[DFT-LDA] hafnium ruthenium vanadium nitride (Hf2Ru2VN5) in I4/mmm (remark: doubtful: the cells may be in different spin or electronic states, so their differences needn't come from the stated change): density of electronic states g(E) within roughly 0.2 eV on either side of the Fermi level = 0.634 states/eV per atom
[DFT-LDA] Ge2VSbTe5 in P3m1, +1% [11-20] uniaxial strain: density of electronic states g(E) within roughly 0.2 eV on either side of the Fermi level = 0.448 states/eV per atom, spin polarisation in the vicinity of the Fermi level = 90.98 %, maximum spin magnetic moment on a single atom = 2.615 μB